Calculated properties

cleavage of (CH₃)₂NNH₂* into CH₃N(CH₂)NH₂* and H* on the (111) face of rhodium predosed with 2.5 Me-amd per square nanometre, 1.57 nm² cell, Me-amd: N,N'-dimethylacetamidinate / RPBE//rev-vdW-DF2 (remark: any barrier to entering the layer is left out) / transition-state level on the energy profile, with the gas-phase reactant as zero: 1.79 eV
decomposition of surface-bound MoBr₄ to surface-bound MoBr₃ and Br on Mo(110) with 10.7 coadsorbed H atoms per nm², simulation cell of 1.12 nm² in the surface plane / rev-vdW-DF2 (remark: this method missed its lab check on clean surfaces' barriers; any barrier to entering the layer is left out) / transition-state level on the energy profile, with the gas-phase reactant as zero: -4.37 eV
reaction Ru(Me-amd)2(CO)2* → Ru(Me-amd)2(CO)* + CO* on Ru(0001) precovered with 23.9 B per nm², 1.59 nm² cell, Me-amd: N,N'-dimethylacetamidinate / rev-vdW-DF2 (remark: this method missed its lab check on clean surfaces' barriers; the barrier may be too high, as the path starts above the reactants' lowest state; the surface itself rearranges; the search may have missed a lower arrangement of the layer) / transition-state level on the energy profile, with the gas-phase reactant as zero: 0.01 eV
reaction Ir(EtCp)(cod)* → Ir(cod)* + (EtCp)* on Ir(211) precovered with 5.5 H per nm², 1.82 nm² cell, cod: 1,5-cyclooctadiene / rev-vdW-DF2 (remark: this method missed its lab check on clean surfaces' barriers; the barrier may be far too high, as the path may not begin at the reactant's lowest pose; any barrier to entering the layer is left out; DFT didn't follow the whole path) / transition-state level on the energy profile, with the gas-phase reactant as zero: -0.49 eV